We ran PBEsol on orthorhombic Zr3AlP (Cmcm, #63) and found that its cell volume per atom is 20.0 Å³ per atom.
We ran HSE06 on rhombohedral AuGaSe2 (R-3m, #166) and found that its formation enthalpy is -0.37 eV per atom.